Pd4CuAl3 (P4/mmm, tetragonal) was studied in PET-OMAD-S (machine-learned potential), where its formation energy per atom equals -0.75 eV per atom.
A neutral Au vacancy (next to 1 Au, 5 Hf and 4 Rh) in Hf2RhAu3 (P4mm, tetragonal) (24-atom simulation cell, with respect to the elemental phases) was studied in PBEsol (remark: doubtful), where its defect formation enthalpy ΔHf equals 2.06 eV.